Simulation summary

Q: What does HSE06 + SOC give for valence-band holes in hexagonal WC (space group No. 187)?
A: The 300 K Seebeck coefficient when doped to 1e+18 carriers per cubic centimeter is 2 μV/K, the 300 K Seebeck coefficient when doped to 1e+19 carriers per cubic centimeter is 2 μV/K, the 300 K Seebeck coefficient when doped to 1e+20 carriers per cubic centimeter is 2 μV/K and the 300 K Seebeck coefficient when doped to 1e+21 carriers per cubic centimeter is 10 μV/K.

Q: What does HSE06 + SOC give for conduction electrons in triclinic CuC2NH2Br (space group No. 2)?
A: The 300 K Seebeck coefficient when doped to 1e+18 carriers per cubic centimeter is -681 μV/K, the 300 K Seebeck coefficient when doped to 1e+19 carriers per cubic centimeter is -483 μV/K, the 300 K Seebeck coefficient when doped to 1e+20 carriers per cubic centimeter is -285 μV/K and the 300 K Seebeck coefficient when doped to 1e+21 carriers per cubic centimeter is -92 μV/K.

Q: What does HSE06 + SOC give for electrons in Ba2Te3 (space group P-1)?
A: The 300 K Seebeck coefficient when doped to 1e+18 carriers per cubic centimeter is -498 μV/K, the 300 K Seebeck coefficient when doped to 1e+19 carriers per cubic centimeter is -302 μV/K, the 300 K Seebeck coefficient when doped to 1e+20 carriers per cubic centimeter is -125 μV/K and the 300 K Seebeck coefficient when doped to 1e+21 carriers per cubic centimeter is -38 μV/K.

Task: estimate the r2SCAN + SOC result for conduction electrons in monoclinic TbS2 (space group No. 14) (remark: The undoped crystal's own electrons and holes change the coefficient by 10 μV/K or more up to 10¹⁸ per cm³ at 600 K and up to 10¹⁹ at 900 K, and the second set's often at heavier doping and lower temperature too. Those values hang on the gap, and on giving electrons and holes the same relaxation time. r2SCAN usually makes a gap too narrow. In the DFT code and without spin-orbit coupling, HSE06 gives these bands a gap of 1.06 eV).
Answer: 300 K Seebeck coefficient when doped to 1e+18 carriers per cubic centimeter -371 μV/K, 300 K Seebeck coefficient when doped to 1e+19 carriers per cubic centimeter -183 μV/K and 300 K Seebeck coefficient when doped to 1e+20 carriers per cubic centimeter -53 μV/K

Q: What does HSE06 + SOC give for valence-band holes in orthorhombic BaYCuTe3 (space group No. 63)?
A: The 300 K Seebeck coefficient when doped to 1e+18 carriers per cubic centimeter is 364 μV/K, the 300 K Seebeck coefficient when doped to 1e+19 carriers per cubic centimeter is 184 μV/K, the 300 K Seebeck coefficient when doped to 1e+20 carriers per cubic centimeter is 83 μV/K and the 300 K Seebeck coefficient when doped to 1e+21 carriers per cubic centimeter is 21 μV/K.

Q: What does r2SCAN + SOC give for conduction electrons in orthorhombic BaBiO(BO3) (space group No. 62)?
A: The 300 K Seebeck coefficient when doped to 1e+18 carriers per cubic centimeter is -580 μV/K, the 300 K Seebeck coefficient when doped to 1e+19 carriers per cubic centimeter is -384 μV/K, the 300 K Seebeck coefficient when doped to 1e+20 carriers per cubic centimeter is -204 μV/K and the 300 K Seebeck coefficient when doped to 1e+21 carriers per cubic centimeter is -99 μV/K.

Q: What does r2SCAN + SOC give for valence-band holes in WAlB MAB phase (remark: The undoped crystal's own electrons and holes change the coefficient by 10 μV/K or more up to 10²¹ per cm³ at 300 K, up to 10²¹ at 600 K and up to 10²¹ at 900 K, and the second set's often at heavier doping and lower temperature too. Those values, of which some even have their sign reversed, hang on the overlap, and on giving electrons and holes the same relaxation time. r2SCAN can close a real gap. HSE06 gives these bands no gap)?
A: The 300 K Seebeck coefficient when doped to 1e+18 carriers per cubic centimeter is -15 μV/K, the 300 K Seebeck coefficient when doped to 1e+19 carriers per cubic centimeter is -15 μV/K, the 300 K Seebeck coefficient when doped to 1e+20 carriers per cubic centimeter is -15 μV/K and the 300 K Seebeck coefficient when doped to 1e+21 carriers per cubic centimeter is -7 μV/K.

Q: What does HSE06 + SOC give for valence-band holes in orthorhombic Cu2HgSnS4 (space group No. 31)?
A: The 300 K Seebeck coefficient when doped to 1e+18 carriers per cubic centimeter is 494 μV/K, the 300 K Seebeck coefficient when doped to 1e+19 carriers per cubic centimeter is 304 μV/K, the 300 K Seebeck coefficient when doped to 1e+20 carriers per cubic centimeter is 158 μV/K and the 300 K Seebeck coefficient when doped to 1e+21 carriers per cubic centimeter is 62 μV/K.

Q: What does HSE06 + SOC give for valence-band holes in cubic HfAuIn (space group No. 216)?
A: The 300 K Seebeck coefficient when doped to 1e+18 carriers per cubic centimeter is 571 μV/K, the 300 K Seebeck coefficient when doped to 1e+19 carriers per cubic centimeter is 373 μV/K, the 300 K Seebeck coefficient when doped to 1e+20 carriers per cubic centimeter is 183 μV/K and the 300 K Seebeck coefficient when doped to 1e+21 carriers per cubic centimeter is 49 μV/K.

Q: What does r2SCAN + SOC give for valence-band holes in orthorhombic BaMg2Se3 (space group No. 71)?
A: The 300 K Seebeck coefficient when doped to 1e+18 carriers per cubic centimeter is 410 μV/K, the 300 K Seebeck coefficient when doped to 1e+19 carriers per cubic centimeter is 220 μV/K, the 300 K Seebeck coefficient when doped to 1e+20 carriers per cubic centimeter is 77 μV/K and the 300 K Seebeck coefficient when doped to 1e+21 carriers per cubic centimeter is 71 μV/K.

Task: estimate the r2SCAN + SOC result for electrons in CdSeO4·H2O (space group P21/c).
Answer: 300 K Seebeck coefficient when doped to 1e+18 carriers per cubic centimeter -387 μV/K, 300 K Seebeck coefficient when doped to 1e+19 carriers per cubic centimeter -198 μV/K and 300 K Seebeck coefficient when doped to 1e+20 carriers per cubic centimeter -61 μV/K

Task: estimate the r2SCAN + SOC result for valence-band holes in orthorhombic Ca4PNSe (space group No. 63).
Answer: 300 K Seebeck coefficient when doped to 1e+18 carriers per cubic centimeter 472 μV/K, 300 K Seebeck coefficient when doped to 1e+19 carriers per cubic centimeter 281 μV/K, 300 K Seebeck coefficient when doped to 1e+20 carriers per cubic centimeter 120 μV/K and 300 K Seebeck coefficient when doped to 1e+21 carriers per cubic centimeter 40 μV/K

Task: estimate the HSE06 + SOC result for valence-band holes in monoclinic Ba2Cu2ThS5 (space group No. 12).
Answer: 300 K Seebeck coefficient when doped to 1e+18 carriers per cubic centimeter 596 μV/K, 300 K Seebeck coefficient when doped to 1e+19 carriers per cubic centimeter 400 μV/K, 300 K Seebeck coefficient when doped to 1e+20 carriers per cubic centimeter 219 μV/K and 300 K Seebeck coefficient when doped to 1e+21 carriers per cubic centimeter 79 μV/K

Q: What does r2SCAN + SOC give for holes in ZnZrNb2O8 (space group P2)?
A: The 300 K Seebeck coefficient when doped to 1e+18 carriers per cubic centimeter is 713 μV/K, the 300 K Seebeck coefficient when doped to 1e+19 carriers per cubic centimeter is 515 μV/K, the 300 K Seebeck coefficient when doped to 1e+20 carriers per cubic centimeter is 319 μV/K and the 300 K Seebeck coefficient when doped to 1e+21 carriers per cubic centimeter is 142 μV/K.

Task: estimate the r2SCAN + SOC result for electrons in alpha-ZnP2O6 (space group C2/c).
Answer: 300 K Seebeck coefficient when doped to 1e+18 carriers per cubic centimeter -397 μV/K, 300 K Seebeck coefficient when doped to 1e+19 carriers per cubic centimeter -207 μV/K and 300 K Seebeck coefficient when doped to 1e+20 carriers per cubic centimeter -65 μV/K

Q: What does HSE06 + SOC give for holes in Zr3Ni3Sb4 (space group I-43d)?
A: The 300 K Seebeck coefficient when doped to 1e+18 carriers per cubic centimeter is 622 μV/K, the 300 K Seebeck coefficient when doped to 1e+19 carriers per cubic centimeter is 424 μV/K, the 300 K Seebeck coefficient when doped to 1e+20 carriers per cubic centimeter is 234 μV/K and the 300 K Seebeck coefficient when doped to 1e+21 carriers per cubic centimeter is 82 μV/K.

Q: What does r2SCAN + SOC give for valence-band holes in monoclinic Ga(SO4)F (space group No. 15)?
A: The 300 K Seebeck coefficient when doped to 1e+18 carriers per cubic centimeter is 625 μV/K, the 300 K Seebeck coefficient when doped to 1e+19 carriers per cubic centimeter is 428 μV/K, the 300 K Seebeck coefficient when doped to 1e+20 carriers per cubic centimeter is 237 μV/K and the 300 K Seebeck coefficient when doped to 1e+21 carriers per cubic centimeter is 96 μV/K.

Task: estimate the r2SCAN + SOC result for holes in HgC4N2H4Br2 (space group C2/m).
Answer: 300 K Seebeck coefficient when doped to 1e+18 carriers per cubic centimeter 646 μV/K, 300 K Seebeck coefficient when doped to 1e+19 carriers per cubic centimeter 449 μV/K, 300 K Seebeck coefficient when doped to 1e+20 carriers per cubic centimeter 254 μV/K and 300 K Seebeck coefficient when doped to 1e+21 carriers per cubic centimeter 70 μV/K

Q: What does HSE06 + SOC give for electrons in ZrTiO4 (space group P2/c)?
A: The 300 K Seebeck coefficient when doped to 1e+18 carriers per cubic centimeter is -668 μV/K, the 300 K Seebeck coefficient when doped to 1e+19 carriers per cubic centimeter is -471 μV/K, the 300 K Seebeck coefficient when doped to 1e+20 carriers per cubic centimeter is -277 μV/K and the 300 K Seebeck coefficient when doped to 1e+21 carriers per cubic centimeter is -121 μV/K.

Task: estimate the HSE06 + SOC result for holes in Ba6ZrO8 (space group Fm-3m).
Answer: 300 K Seebeck coefficient when doped to 1e+18 carriers per cubic centimeter 637 μV/K, 300 K Seebeck coefficient when doped to 1e+19 carriers per cubic centimeter 443 μV/K, 300 K Seebeck coefficient when doped to 1e+20 carriers per cubic centimeter 270 μV/K and 300 K Seebeck coefficient when doped to 1e+21 carriers per cubic centimeter 133 μV/K

Q: What does r2SCAN + SOC give for electrons in InSnSbSe (space group R3m) (remark: The undoped crystal's own electrons and holes change the coefficient by 10 μV/K or more up to 10²⁰ per cm³ at 300 K, up to 10²⁰ at 600 K and up to 10²⁰ at 900 K, and the second set's often at heavier doping and lower temperature too. Those values, of which some even have their sign reversed, hang on the overlap, and on giving electrons and holes the same relaxation time. r2SCAN can close a real gap. HSE06 gives these bands no gap)?
A: The 300 K Seebeck coefficient when doped to 1e+18 carriers per cubic centimeter is 23 μV/K, the 300 K Seebeck coefficient when doped to 1e+19 carriers per cubic centimeter is 22 μV/K and the 300 K Seebeck coefficient when doped to 1e+20 carriers per cubic centimeter is -8 μV/K.

Q: What does r2SCAN + SOC give for electrons in AgScSnS4 (space group Imma) (remark: The undoped crystal's own electrons and holes change the coefficient by 10 μV/K or more up to 10¹⁸ per cm³ at 600 K and up to 10¹⁹ at 900 K, and the second set's often at heavier doping and lower temperature too. Those values hang on the gap, and on giving electrons and holes the same relaxation time. r2SCAN usually makes a gap too narrow. HSE06 gives these bands a gap of 0.92 eV)?
A: The 300 K Seebeck coefficient when doped to 1e+18 carriers per cubic centimeter is -301 μV/K, the 300 K Seebeck coefficient when doped to 1e+19 carriers per cubic centimeter is -130 μV/K and the 300 K Seebeck coefficient when doped to 1e+20 carriers per cubic centimeter is -40 μV/K.

Task: estimate the r2SCAN + SOC result for valence-band holes in triclinic CaAg4F6 (space group No. 1) (remark: The undoped crystal's own electrons and holes change the coefficient by 10 μV/K or more up to 10¹⁸ per cm³ at 600 K and up to 10¹⁹ at 900 K, and the second set's often at heavier doping and lower temperature too. Those values, of which some even have their sign reversed, hang on the gap, and on giving electrons and holes the same relaxation time. r2SCAN usually makes a gap too narrow. HSE06 gives these bands a gap of 2.35 eV; The holes are so heavy that they may hop rather than move in bands, which the calculation assumes).
Answer: 300 K Seebeck coefficient when doped to 1e+18 carriers per cubic centimeter 786 μV/K, 300 K Seebeck coefficient when doped to 1e+19 carriers per cubic centimeter 587 μV/K, 300 K Seebeck coefficient when doped to 1e+20 carriers per cubic centimeter 389 μV/K and 300 K Seebeck coefficient when doped to 1e+21 carriers per cubic centimeter 189 μV/K

Q: What does HSE06 + SOC give for holes in MoP2O8 (space group P21212) (remark: The holes are so heavy that they may hop rather than move in bands, which the calculation assumes)?
A: The 300 K Seebeck coefficient when doped to 1e+18 carriers per cubic centimeter is 770 μV/K, the 300 K Seebeck coefficient when doped to 1e+19 carriers per cubic centimeter is 571 μV/K, the 300 K Seebeck coefficient when doped to 1e+20 carriers per cubic centimeter is 373 μV/K and the 300 K Seebeck coefficient when doped to 1e+21 carriers per cubic centimeter is 176 μV/K.

Q: What does r2SCAN + SOC give for conduction electrons in tetragonal Tl2HgSnSe4 (space group No. 121) (remark: The undoped crystal's own electrons and holes change the coefficient by 10 μV/K or more up to 10¹⁸ per cm³ at 900 K, and the second set's often at heavier doping and lower temperature too. Those values hang on the gap, and on giving electrons and holes the same relaxation time. r2SCAN usually makes a gap too narrow. HSE06 gives these bands a gap of 0.91 eV)?
A: The 300 K Seebeck coefficient when doped to 1e+18 carriers per cubic centimeter is -512 μV/K, the 300 K Seebeck coefficient when doped to 1e+19 carriers per cubic centimeter is -316 μV/K, the 300 K Seebeck coefficient when doped to 1e+20 carriers per cubic centimeter is -137 μV/K and the 300 K Seebeck coefficient when doped to 1e+21 carriers per cubic centimeter is -37 μV/K.

Q: What does HSE06 + SOC give for conduction electrons in monoclinic Cu2CdSiTeS3 (space group No. 8)?
A: The 300 K Seebeck coefficient when doped to 1e+18 carriers per cubic centimeter is -294 μV/K, the 300 K Seebeck coefficient when doped to 1e+19 carriers per cubic centimeter is -126 μV/K and the 300 K Seebeck coefficient when doped to 1e+20 carriers per cubic centimeter is -42 μV/K.

Q: What does r2SCAN + SOC give for conduction electrons in tetragonal SnSiSe4 (space group No. 112) (remark: The undoped crystal's own electrons and holes change the coefficient by 10 μV/K or more up to 10¹⁸ per cm³ at 900 K, and the second set's often at heavier doping and lower temperature too. Those values hang on the gap, and on giving electrons and holes the same relaxation time. r2SCAN usually makes a gap too narrow. HSE06 gives these bands a gap of 1.21 eV)?
A: The 300 K Seebeck coefficient when doped to 1e+18 carriers per cubic centimeter is -281 μV/K, the 300 K Seebeck coefficient when doped to 1e+19 carriers per cubic centimeter is -115 μV/K and the 300 K Seebeck coefficient when doped to 1e+20 carriers per cubic centimeter is -52 μV/K.

Task: estimate the r2SCAN + SOC result for electrons in TeSO5 (space group P-1) (remark: The electrons are so heavy that they may hop rather than move in bands, which the calculation assumes).
Answer: 300 K Seebeck coefficient when doped to 1e+18 carriers per cubic centimeter -682 μV/K, 300 K Seebeck coefficient when doped to 1e+19 carriers per cubic centimeter -483 μV/K, 300 K Seebeck coefficient when doped to 1e+20 carriers per cubic centimeter -284 μV/K and 300 K Seebeck coefficient when doped to 1e+21 carriers per cubic centimeter -81 μV/K

Task: estimate the r2SCAN + SOC result for conduction electrons in antifluorite Mg2Sn (remark: The undoped crystal's own electrons and holes change the coefficient by 10 μV/K or more up to 10¹⁹ per cm³ at 300 K, up to 10²⁰ at 600 K and up to 10²⁰ at 900 K, and the second set's often at heavier doping and lower temperature too. Those values hang on the gap, and on giving electrons and holes the same relaxation time. r2SCAN usually makes a gap too narrow. HSE06 gives these bands a gap of 0.03 eV).
Answer: 300 K Seebeck coefficient when doped to 1e+18 carriers per cubic centimeter -70 μV/K, 300 K Seebeck coefficient when doped to 1e+19 carriers per cubic centimeter -174 μV/K, 300 K Seebeck coefficient when doped to 1e+20 carriers per cubic centimeter -100 μV/K and 300 K Seebeck coefficient when doped to 1e+21 carriers per cubic centimeter -43 μV/K

Task: estimate the r2SCAN + SOC result for valence-band holes in ilmenite-type CdGeO3.
Answer: 300 K Seebeck coefficient when doped to 1e+18 carriers per cubic centimeter 807 μV/K, 300 K Seebeck coefficient when doped to 1e+19 carriers per cubic centimeter 608 μV/K, 300 K Seebeck coefficient when doped to 1e+20 carriers per cubic centimeter 411 μV/K and 300 K Seebeck coefficient when doped to 1e+21 carriers per cubic centimeter 220 μV/K

Task: estimate the r2SCAN + SOC result for electrons in ZrGeO4 (space group I41/amd).
Answer: 300 K Seebeck coefficient when doped to 1e+18 carriers per cubic centimeter -452 μV/K, 300 K Seebeck coefficient when doped to 1e+19 carriers per cubic centimeter -259 μV/K, 300 K Seebeck coefficient when doped to 1e+20 carriers per cubic centimeter -102 μV/K and 300 K Seebeck coefficient when doped to 1e+21 carriers per cubic centimeter -70 μV/K

Q: What does r2SCAN + SOC give for conduction electrons in trigonal CaZn2F6 (space group No. 162)?
A: The 300 K Seebeck coefficient when doped to 1e+18 carriers per cubic centimeter is -416 μV/K, the 300 K Seebeck coefficient when doped to 1e+19 carriers per cubic centimeter is -224 μV/K and the 300 K Seebeck coefficient when doped to 1e+20 carriers per cubic centimeter is -74 μV/K.